monoclinic AuKCs3I2Cl (Pm) was studied in r2SCAN+D4 (remark: without LO-TO splitting), where its highest phonon wavenumber at q = 0 (without LO–TO splitting) equals 120 1/cm.
Within HSE06, trigonal InPbCsCl6 (P312) (remark: without LO-TO splitting) is found to have a highest phonon wavenumber at q = 0 (without LO–TO splitting) of 261 1/cm.